DFT results

crystal; space group; functional; volume per atom [Å^3/atom]
tetragonal Cu2I4Mn; I-42m, tetragonal; MACE-MPA-0 (machine-learned potential); 33.6